Computed values

non-crystalline Al2O3 layer over a non-crystalline SiO2 underlayer, Al atom (bonded to 4 O at 1.76 to 1.91 Å and 1 F at 2.02 Å; bonded to the added F; 2.0 Å into the amorphous Al2O3 from the interface) at an O vacancy with added F (charge +1; 0.3 Å into the amorphous Al2O3 from the interface) in a stack; r2SCAN ΔSCF on HSE06 geometries (remark: atoms' shifts narrowly missed their lab check; one small model of the interface; includes a wider rearrangement of the stack; the frozen core made Al's shifts 12% off in test molecules); Al 2p core-level shift relative to the same atom in the defect-free structure: 1.68 eV
(001)Si/Al2O3 structure, Al atom (bonded to 5 O at 1.79 to 2.04 Å; 1.9 Å into the amorphous Al2O3 from the interface) in a stack; PBEsol ΔSCF on HSE06 geometries (remark: atoms' shifts narrowly missed their lab check; one small model of the interface; the frozen core made Al's shifts 12% off in test molecules); Al 2p binding energy shift relative to the average inside the amorphous Al2O3: 0.91 eV; initial-state Al 2p CLS (vs. a-Al2O3 interior average): 1.29 eV; total minus initial-state Al 2p core-level shift (both relative to the mean line inside the amorphous Al2O3): -0.38 eV
wurtzite AlN [P63mc], interstitial O, charge -2, atom: Al with 1 O at 1.79 Å and 4 N at 1.96 to 2.01 Å, 1.8 Å from the defect; PBEsol ΔSCF on r2SCAN geometries (remark: such values missed their lab check, which had only other elements); Al 2p binding energy shift with respect to the pristine bulk: -1.23 eV
monoclinic zirconium dioxide, oxygen vacancy neighboring aluminum substituting for zirconium, charge +1, on the O site with 3 Zr at 2.05 to 2.16 Å, atom: Al with 5 O at 1.82 to 2.02 Å, part of the defect; HSE06 ΔSCF on r2SCAN geometries (remark: such values missed their lab check, which had only other elements); Al 2p BE shift referenced to the aluminum-on-zirconium defect with charge -1: 0.36 eV
amorphous Al2O3 on amorphous InGaZnO4, Al atom (bonded to 3 O at 1.75 to 1.78 Å and 1 N at 1.83 Å; bonded to the added N; 0.5 Å into the amorphous Al2O3 from the interface) at an O vacancy with added N (charge 0; spin moment 1 μB; 0.6 Å into the amorphous InGaZnO4 from the interface) in a stack; r2SCAN ΔSCF on HSE06 geometries (remark: atoms' shifts narrowly missed their lab check; one small model of the interface; the mean of any spin-split line; the frozen core made Al's shifts 12% off in test molecules); Al 2p core-level shift relative to the same atom in the defect-free structure: -0.23 eV
single-layer MoS2 with an amorphous Al2O3 overlayer, Al atom (bonded to 4 O at 1.72 to 1.81 Å; 1.9 Å into the amorphous Al2O3 from the interface) in a stack; PBEsol ΔSCF on HSE06+D3(BJ) geometries (remark: atoms' shifts narrowly missed their lab check; one small model of the interface; the frozen core made Al's shifts 12% off in test molecules); Al 2p binding energy shift relative to the average inside the amorphous Al2O3: 0.62 eV; initial-state Al 2p CLS (vs. a-Al2O3 interior average): 0.61 eV; total minus initial-state Al 2p core-level shift (both relative to the mean line inside the amorphous Al2O3): 0.01 eV
non-crystalline Al2O3 layer over a non-crystalline Si3N4 underlayer, Al atom (bonded to 2 N at 1.79 to 1.85 Å and 3 O at 1.82 to 1.99 Å; 1.3 Å into the amorphous Al2O3 from the interface) in a stack; PBEsol ΔSCF on HSE06 geometries (remark: atoms' shifts narrowly missed their lab check; one small model of the interface; the frozen core made Al's shifts 12% off in test molecules); Al 2p binding energy shift relative to the average inside the amorphous Al2O3: -0.85 eV; initial-state Al 2p CLS (vs. a-Al2O3 interior average): -0.51 eV; total minus initial-state Al 2p core-level shift (both relative to the mean line inside the amorphous Al2O3): -0.34 eV
amorphous Al2O3 between W(110) electrodes, Al atom (bonded to 4 O at 1.77 to 1.85 Å; 3.6 Å into the amorphous Al2O3 from the electrode's outer plane) in a stack; PBEsol ΔSCF on r2SCAN geometries (remark: atoms' shifts narrowly missed their lab check; one small model of the interface; the stack has a lower, rebuilt form; the shift's zero is unsure by a few tenths of an eV; the frozen core made Al's shifts 12% off in test molecules); ΔEB(Al 2p) relative to the a-Al2O3 average taken 3–5.5 Å from the metal electrode: 0.25 eV; Al 2p ΔBE (initial state only, vs. the a-Al2O3 average taken 3–5.5 Å from the metal): 0.24 eV; ΔBE(Al 2p) from final-state screening (vs. a-Al2O3 average at 3–5.5 Å from the metal): 0.01 eV